Simulation summary

* dried a-SiO2 with strained, exposed Si atoms and 1.4 free OH groups per nm², surface O atom (bonded to H and Si, and to Al of the adsorbate; 0.4 Å below the adsorbate-free surface's top heavy atom) beside intact adsorbed AlMe2(OiPr), surface coverage 0.69 nm⁻²: r2SCAN+rVV10 (remark: one small patch, and a learned potential made the glass; the surface is metastable, as it has a lower form; at best metastable, as a reacted form is lower) r(O-H) 0.97 angstrom, r(O-Si) 1.71 angstrom, r(O_surf–Al_ads) 1.93 angstrom
* amorphous Al2O3 with a surface OH density of 7.2 nm⁻², surface O atom (bonded to H and Al, and to B of the adsorbate; 0.1 Å below the adsorbate-free surface's top heavy atom) beside intact adsorbed BCl3, surface coverage 0.90 nm⁻²: r2SCAN+rVV10 (remark: one small patch, and a learned potential made the glass; the surface is metastable, as it has a lower form; a bond of the surface opens) r(O-H) 0.97 angstrom, r(O-Al) 1.86 angstrom, r(O_surf–B_ads) 1.49 angstrom